With B2GP-PLYP-D3(BJ)//ωB97X-D3(BJ), we obtain for the gas-phase dissociation GaMe(nPr) → Ga(nPr) + CH3 (remark: not checked against measurements) a bond dissociation energy at 0 K of 1.42 eV.
Calculations on silicon-doped tetragonal HfO₂ (P42/nmc) at 12.5% cation substitution, dopants stacked in consecutive adjacent cation planes normal to the polar structure's c axis (stress-free, Hf28Si4O64 cell) with r2SCAN (remark: not checked against measurements; the tetragonal cell is distorted, and is tetragonal only on average) yield an average high-frequency dielectric constant ε_∞ of 4.53.
Calculations on the ligand transfer F* + HCl → Cl* + HF, which hands Cl to a top La atom (originally bonded to 9 F) on (0001) LaF₃ (1.33 nm² cell) with RPBE//r²SCAN+rVV10 (remark: not checked against measurements) yield a pre-reaction adsorption energy, negative for a bound state of -0.07 eV, an energy change of reaction, separated reactants to products after desorption of 0.06 eV, a ΔE_rxn (separated reactants → adsorbed products, before desorption) of -0.15 eV and a desorption energy of the product molecule of 0.21 eV.
With r²SCAN + transition-state theory with a kT/h prefactor, we obtain for an O vacancy near the SiO₂/Si(001) interface (model 2) (5.0 Å into the amorphous SiO2 from interface 1, total charge +1, reaction: Si-H-Si → Si-Si + H on a nearby anion) (remark: one path at one site in one model; not checked against measurements) a log10 of the ZPE-corrected forward rate constant in s⁻¹ at 125 °C of -17.2 and a log10 of the ZPE-corrected forward rate constant in s⁻¹ at 400 °C of -4.7.